At the r2SCAN level, RhAs2 [P21/c] (at 600 K) shows a κ$_{ph}$ of 13 W/(m K), an isotope-pure lattice thermal conductivity (LTC) of 13 W/(m K), a κ$_{ph}$ with boundary scattering for 100 nm grains of 8.5 W/(m K), a phonon thermal diffusivity D$_{ph}$ of 5.7 mm²/s, a constant-volume heat capacity of 2.32 MJ/(m³ K) and a heat-capacity-weighted anharmonic phonon linewidth as a percentage of frequency of 0.53.